First-principles data

CdSnP2 (space group P3m1), +1.5% uniaxial strain along [11-20]; GGA-PBEsol; mean lateral strain ε_lat -0.553 %
tetragonal SnCSi6 (space group P-42m), under uniaxial strain of +0.75% in the [001] direction; GGA-PBE; mean lateral strain ε_lat -0.207 %
L10 NiZn (space group P4/mmm), +0.5% uniaxial strain along [110]; GGA-PBE; mean lateral strain ε_lat -0.188 %
trigonal Ge2PbC3 (space group P3m1), under uniaxial strain of -1.5% in the [0001] direction; r²SCAN; mean lateral strain ε_lat 0.236 %